With PBEsol, we obtain for WGeSi (space group I4mm) a formation energy per atom of -0.22 eV/atom. With rVV10, we obtain for GeBi3SbS7 (space group No. 156) an a of 4.032 Å, a cell length c of 21.74 Å, a density of 5.675 g/cm^3 and an average nearest-neighbor distance ⟨d_NN⟩ of 2.780 Å.